Simulation summary

unpassivated (0001) face of hexagonal La2O3, ordered monolayer of the amine C12H27N (R-NH2 → RNH2*, R = dodecyl), 2-molecule cell, 3.74 molecules/nm²
functional: rev-vdW-DF2
remark: this kind of calculation missed its lab check
monolayer thickness (from the uncoated surface's top atom to the molecules', not counting H): 11.5 Å

uncovered (110) surface of SnO2 with the rutile structure, ordered monolayer of the carboxylic acid C7H6O2 (R-COOH → RCOO* + H*, R = phenyl, H* on a surface anion), 1-molecule cell, 2.33 molecules/nm²
functional: rev-vdW-DF2
remark: this kind of calculation missed its lab check; sensitive to the slab's thickness
monolayer thickness (from the uncoated surface's top atom to the molecules', not counting H): 5.3 Å

bare tetragonal SrTiO3(001), TiO2-ended, ordered monolayer of the thiol C4H10S (R-SH → RS* + H*, R = butyl, H* on a surface anion), 3.3 molecules per nm², 1 per cell
functional: rev-vdW-DF2
remark: this kind of calculation missed its lab check
monolayer thickness (from the uncoated surface's top atom to the molecules', not counting H): 5.5 Å

bare monoclinic ZrO2(001), ordered monolayer of the phosphonic acid C4H11O3P (R-PO(OH)2 → RPO3H* + H*, R = butyl, H* on a surface anion), 2.48 molecules per nm², 2 per cell
functional: rev-vdW-DF2
remark: this kind of calculation missed its lab check; protons moved, so the layer isn't quite the equation's product; includes a rearrangement of the surface
monolayer thickness (from the uncoated surface's top atom to the molecules', not counting H): 4.4 Å